{"compound": "Ga₈SeS₇", "system": "two-dimensional structure", "method": "PET-MAD-S 1.6 (machine-learned potential)", "remark": "doubtful: the cell and its end members may not have kept one structure", "mixing energy relative to isostructural GaS and GaSe sheets [meV atom⁻¹]": 3.160}